compound  space group  theory  result
K2CoV2O7  P-421m, No. 113  r2SCAN+U  rms displacement along one axis at 298 K (K) 0.150 Å; rms displacement along one axis at 298 K (Co) 0.109 Å; rms displacement along one axis at 298 K (V) 0.100 Å; rms displacement along one axis at 298 K (O) 0.136 Å
ordered Hg0.5Zn0.5S  P-4m2, No. 115  r2SCAN meta-GGA  rms displacement along one axis at 298 K (Hg) 0.156 Å; rms displacement along one axis at 298 K (Zn) 0.118 Å; rms displacement along one axis at 298 K (S) 0.109 Å
BiMgO3  R3, No. 146  r2SCAN meta-GGA  rms displacement along one axis at 298 K (Bi) 0.073 Å; rms displacement along one axis at 298 K (Mg) 0.081 Å; rms displacement along one axis at 298 K (O) 0.087 Å
PdBe5  F-43m, No. 216  r2SCAN meta-GGA  rms displacement along one axis at 298 K (Pd) 0.056 Å; rms displacement along one axis at 298 K (Be) 0.077 Å